DFT results

When SrAg₂PtGe (No. 107) is calculated with r2SCAN+SOC, the D(E) averaged from about 0.2 eV below to about 0.2 eV above EF is 0.460 states/eV per atom. When Cu₂In (No. 129) is calculated with PBEsol+SOC, the D(E) averaged from about 0.2 eV below to about 0.2 eV above EF is 0.378 states/eV per atom. When MoIr₄Al₃ (No. 123) is calculated with DFT (PBEsol), the D(E) averaged from about 0.2 eV below to about 0.2 eV above EF is 0.692 states/eV per atom, the shear modulus (VRH average) is 110.0 GPa, the aggregate Young's modulus Y (VRH) is 289.0 GPa, the C11 is 385.9 GPa, the C12 is 211.5 GPa and the C13 is 194.6 GPa. When CdAlF₆ (No. 166) (in the unit cell of CdTlF₆) is calculated with vdW-DF2, the D(E) averaged from about 0.2 eV below to about 0.2 eV above EF is 1.764 states/eV per atom. We ran SCAN on Nb₂V₃Fe (No. 166) (biaxially strained by -3% in the (0001) plane) and found that its D(E) averaged from about 0.2 eV below to about 0.2 eV above EF is 0.918 states/eV per atom. When Zr₆WPt (No. 139) (in the unit cell of Nb₆WPt) is calculated with r2SCAN-L, the D(E) averaged from about 0.2 eV below to about 0.2 eV above EF is 1.093 states/eV per atom. When B2 TiRh (No. 221) is calculated with MS2, the D(E) averaged from about 0.2 eV below to about 0.2 eV above EF is 1.402 states/eV per atom and the avg. Fermi velocity vF is 3.495 10⁵ m/s. We ran r2SCAN+SOC on Pb₄SiGe₃ (No. 156) (biaxially strained by -0.75% in the (101̄0) plane) and found that its D(E) averaged from about 0.2 eV below to about 0.2 eV above EF is 0.154 states/eV per atom. When HfAuCuAl (No. 216) is calculated with HISS, the D(E) averaged from about 0.2 eV below to about 0.2 eV above EF is 0.258 states/eV per atom, the avg. Fermi velocity vF is 8.963 10⁵ m/s, the shear modulus (VRH average) is 39.93 GPa, the aggregate Young's modulus Y (VRH) is 110.1 GPa, the C11 is 181.3 GPa and the C12 is 135.9 GPa. When Sr₂Cu₂InSi (No. 99) (in the unit cell of Sr₂Ir₂InSi) is calculated with r2SCAN meta-GGA, the D(E) averaged from about 0.2 eV below to about 0.2 eV above EF is 0.518 states/eV per atom, the polarization-averaged intraband plasma energy is 4.101 eV, the unscreened plasma energy in the basal plane is 4.795 eV, the bare c-axis plasma frequency ωp,c is 2.113 eV, the ρ0λ averaged over transport directions is 16.44 10⁻¹⁶ Ω m² and the bulk resistivity × MFP, basal plane is 12.11 10⁻¹⁶ Ω m². When Mn2AlGe (I4mm) (on the lattice of Mn2GaGe) is calculated with HSE06 hybrid DFT (remark: doubtful: it relaxed to a cell whose proportions differ from the given one's by over 8%), the D(E) averaged from about 0.2 eV below to about 0.2 eV above EF is 0.630 states/eV per atom and the avg. Fermi velocity vF is 2.015 10⁵ m/s. When Ti₆C (No. 162) is calculated with r2SCAN+rVV10, the D(E) averaged from about 0.2 eV below to about 0.2 eV above EF is 0.730 states/eV per atom. We ran HSE06 hybrid DFT on SrLaO4 (Cm) (+2.25% biaxial strain in the (100) plane, other dimensions held) and found that its D(E) averaged from about 0.2 eV below to about 0.2 eV above EF is 0.425 states/eV per atom. When SrGa₃Al (No. 107) is calculated with DFT (PBEsol), the D(E) averaged from about 0.2 eV below to about 0.2 eV above EF is 0.223 states/eV per atom, the polarization-averaged intraband plasma energy is 4.647 eV, the unscreened plasma energy in the basal plane is 5.341 eV, the bare c-axis plasma frequency ωp,c is 2.779 eV, the ρ0λ averaged over transport directions is 21.85 10⁻¹⁶ Ω m² and the bulk resistivity × MFP, basal plane is 17.02 10⁻¹⁶ Ω m². We ran SOGGA on TiNbGe (No. 129) and found that its D(E) averaged from about 0.2 eV below to about 0.2 eV above EF is 0.617 states/eV per atom, its polarization-averaged intraband plasma energy is 4.160 eV, its unscreened plasma energy in the basal plane is 4.660 eV, its ρ0λ averaged over transport directions is 12.47 10⁻¹⁶ Ω m², its bulk resistivity × MFP, basal plane is 9.973 10⁻¹⁶ Ω m² and its relative total energy (P6̄2m phase taken as zero) is 58.75 meV per atom. When GdYIr₃Ga (No. 160) (P = 4 GPa) is calculated with DFT (PBEsol), the D(E) averaged from about 0.2 eV below to about 0.2 eV above EF is 0.556 states/eV per atom, the spin polarisation near the Fermi level is 0.42 % and the max. atomic spin moment ms is 6.968 Bohr magnetons.